Computed values

Q: What does r2SCAN give for cubic NaRa2IrO6 (space group Fm-3m, #225)?
A: The DOS at the Fermi level (SOC included) is 0.42 per eV per atom.

Task: estimate the HSE06 result for Cs2PaUO6 (space group Fm-3m).
Answer: calculated lowest direct bandgap 3.83 eV

Task: estimate the r2SCAN+rVV10 result for monoclinic Rb3U2NpTe6 (space group C2/m, #12).
Answer: energy offset ΔE to the next same-spin valence band 0.01 eV

Task: estimate the r2SCAN result for monoclinic Ta2Nb2C3 (space group C2/m, #12).
Answer: elastic constant C11 428 GPa, elastic constant C12 186 GPa, elastic constant C13 185 GPa, elastic constant C22 459 GPa, elastic constant C23 129 GPa and elastic constant C33 507 GPa

Task: estimate the r2SCAN+rVV10 result for monoclinic Rb2PrTmS4 (space group P2/m, #10) (remark: 4f levels left out).
Answer: energy above the ground-state hull 14 meV/atom and ρ 4.54 g/cm³

Q: What does r2SCAN give for hexagonal Hf3Fe2In3 (space group P-62m, #189)?
A: The heat of formation is -0.17 eV/atom.

Task: estimate the r2SCAN+U result for monoclinic CaFeTaO5 (space group C2/c, #15).
Answer: hole effective mass along [101] 1.5 m₀, m*h (5° off [10−1]) 29 m₀ and effective hole mass parallel to b 31 m₀

Q: What does r2SCAN give for tetragonal BaLaRh2N2 (space group P-4m2, #115)?
A: The mean atoms-in-molecules (AIM) basin volume for Ba is 25.1 Å³, the mean atoms-in-molecules (AIM) basin volume for La is 19.9 Å³, the mean atoms-in-molecules (AIM) basin volume for Rh is 23.3 Å³ and the mean atoms-in-molecules (AIM) basin volume for N is 12.3 Å³.